Simulation summary

Formula  System  Functional  Remark  Result
atomic C on the Si-terminated ZrSi2(021) surface  axes c < a < b, 1.6 C atoms/nm², most stable site  r2SCAN+rVV10 on rescaled rev-vdW-DF2 geometries  the same calculation in rev-vdW-DF2 missed its lab check on pure metals  E$_{ad}$ for CH$_4$(g) → C(ad) + 2 H$_2$(g) (E$_{ad}$ < 0 exothermic) 1.59 eV
c(4×4)α reconstruction of clean GaAs(001)  reaction Sb2(g) → Sb2* (adsorption of a growth species), 1.28 nm² cell  rev-vdW-DF2//r2SCAN+rVV10  not checked against measurements  energy of the adsorbed system relative to the separated surface and adsorbate -1.78 eV
atomic F adsorbate on the CoSi$_2$ (110) facet terminated by both Co and Si  1.2 F atoms/nm², most stable site  rev-vdW-DF2  this method missed its lab check on pure metals  energy of HF(g) → adsorbed F + ½ H$_2$(g), negative if exothermic -1.20 eV
isolated HF molecule on free-standing 1L h-BN with an 16-atom pyrene-type pore whose 10 rim atoms are each bonded to one H  the relaxed defect's two sides differ, and one is called the upper  r2SCAN+rVV10  r2SCAN+rVV10 missed its lab check on the few such cases measured  adsorption energy (in its physisorption well on the way out below, negative if bound) -0.299 eV; adsorption energy (in its physisorption well on the upper side on the way in, negative if bound) -0.259 eV; barrier to pass through the sheet from its deepest physisorption well 0.093 eV
atomic N on the Al-terminated NiAl(100) surface  1.5 N atoms/nm², most stable site  RPBE on rescaled rev-vdW-DF2 geometries  the same calculation in rev-vdW-DF2 missed its lab check on pure metals; the clean slab may be magnetic  binding energy of N to the surface with respect to gaseous NH$_3$ minus 3/2 H$_2$ (negative when exothermic) -0.10 eV
clean (110) surface of GaSb  reaction As4(g) → As4* (adsorption of a growth species), 1.58 nm² cell  HSE06-D3(BJ)//r2SCAN+rVV10  not checked against measurements  energy of the adsorbed system relative to the separated surface and adsorbate -1.24 eV
single H$_2$ molecule on an intact free-standing monolayer of trigonal-prismatic (1H) WS$_2$  -  RPBE-D3(0) on r2SCAN+rVV10 geometries  r2SCAN+rVV10 missed its lab check on the few such cases measured  physical adsorption energy (negative = energetically favorable) -0.069 eV
clean InAs(110)  reaction InCH3(g) → InCH3* (adsorption of a growth species), 1.57 nm² cell  rev-vdW-DF2//r2SCAN+rVV10  not checked against measurements  energy of the adsorbed system relative to the separated surface and adsorbate -1.52 eV
adsorbed Si atom on Al$_3$Ti(110) with Al termination  1.4 Si atoms/nm², most stable site  BEEF-vdW on rescaled rev-vdW-DF2 geometries  the same calculation in rev-vdW-DF2 missed its lab check on pure metals; metastable, as a structure with a displaced host atom lies lower  Si adsorption energy relative to bulk Si, negative when exothermic -0.02 eV
atomic N on the stepped Rh(211) surface  1.4 N atoms/nm², most stable site  rev-vdW-DF2  this method missed its lab check on pure metals  binding energy of N to the surface with respect to gaseous NH$_3$ minus 3/2 H$_2$ (negative when exothermic) 0.07 eV
atomic F on the Si-terminated hexagonal MoSi2(10-11) surface  1.4 F atoms/nm², most stable site  rev-vdW-DF2  this method missed its lab check on pure metals  energy of HF(g) → adsorbed F + ½ H$_2$(g), negative if exothermic -1.23 eV
one He atom on free-standing graphene with a four-atom hole (one C and its three neighbours)  -  RPBE-D3(0) on r2SCAN+rVV10 geometries  r2SCAN+rVV10 missed its lab check on the few such cases measured  physical adsorption energy (negative = energetically favorable) -0.024 eV
isolated Ar atom on unsupported graphene containing an SW(55-77) defect  -  RPBE-D3(0) on r2SCAN+rVV10 geometries  r2SCAN+rVV10 missed its lab check on the few such cases measured  physical adsorption energy (negative = energetically favorable) -0.082 eV
atomic S adsorbate on the Ti$_5$Si$_3$ (0001) facet terminated by both Si and Ti  2.1 S atoms/nm², most stable site  rev-vdW-DF2  this method missed its lab check on pure metals  reaction energy for H$_2$S(g) → S(ads) + H$_2$(g) (negative if exothermic) -3.19 eV
one HF molecule on free-standing pristine monolayer InSe  -  RPBE-D3(0) on r2SCAN+rVV10 geometries  r2SCAN+rVV10 missed its lab check on the few such cases measured  physical adsorption energy (negative = energetically favorable) -0.134 eV
atomic P on the Si-terminated C49-TiSi2(021) surface  axes a < c < b, 1.2 P atoms/nm², most stable site  RPBE on rescaled rev-vdW-DF2 geometries  the same calculation in rev-vdW-DF2 missed its lab check on pure metals; the real surface would probably be partly covered by its own adatoms  binding energy of P to the surface with respect to gaseous PH$_3$ minus 3/2 H$_2$ (negative when exothermic) -0.92 eV
atomic N adsorbate on the RuAl (110) facet terminated by both Al and Ru  1.3 N atoms/nm², most stable site  rev-vdW-DF2  this method missed its lab check on pure metals  binding energy of N to the surface with respect to gaseous NH$_3$ minus 3/2 H$_2$ (negative when exothermic) -0.10 eV
S/Mo(100)  1.3 S atoms/nm², most stable site  RPBE on rescaled rev-vdW-DF2 geometries  the same calculation in rev-vdW-DF2 missed its lab check on pure metals  reaction energy for H$_2$S(g) → S(ads) + H$_2$(g) (negative if exothermic) -2.88 eV
atomic F on the Ru(10-11) surface  1.5 F atoms/nm², most stable site  RPBE on rescaled rev-vdW-DF2 geometries  the same calculation in rev-vdW-DF2 missed its lab check on pure metals  energy of HF(g) → adsorbed F + ½ H$_2$(g), negative if exothermic -0.29 eV
clean Si(111)-(2×2) with adatoms  reaction As4(g) → As4* (adsorption of a growth species), 1.54 nm² cell  rev-vdW-DF2//r2SCAN+rVV10  not checked against measurements; includes a rearrangement of the surface  energy of the adsorbed system relative to the separated surface and adsorbate -1.35 eV
atomic H adsorbate on the TiSi (210) facet terminated by both Si and Ti  axes b < c < a, 1.0 H atoms/nm², most stable site  rev-vdW-DF2  this method missed its lab check on pure metals  energy change per hydrogen atom adsorbed from H$_2$ gas (negative if energy is released) -0.25 eV